formula & system & functional & remark & initial-state Ga 1s core-level shift (CLS) from the mean Ga binding energy in the defect-free film [eV] & Ga 1s BE shift (initial state only, same atom, defective minus pristine) [eV] \\
\hline
amorphous InGaZnO4 of low density (4.75 g/cm³) & Ga atom (bonded to 4 O; 3.66 Å from the defect) at an O vacancy holding one H (charge +1; as H on metal; the missing O was bonded to 1 In, 1 Ga and 2 Zn; nearest metals Zn at 1.7 Å, Zn at 1.9 Å, Ga at 2.2 Å, In at 2.5 Å and Zn at 3.1 Å) & r²SCAN & not checked against measurements; a learned potential made the glass; without the cell's charged background, about 0.2 eV higher per unit of positive charge; with the core hole its sign may differ & 0.21 & 0.34 \\